{"formula": "vanadium chromium oxide VCr2O6", "sg": "P4_2/mnm, #136", "case": "(001) facet, slab thickness = 4.3 Å", "xc": "rSCAN", "ionization potential [eV]": 5.05}
{"formula": "TiNiGe", "sg": "Pnma", "case": "(100) surface, 12.4 Å film", "xc": "revTPSS", "remark": "doubtful: it includes the strain energy of another functional's geometry", "surface energy [J/m²]": 2.70}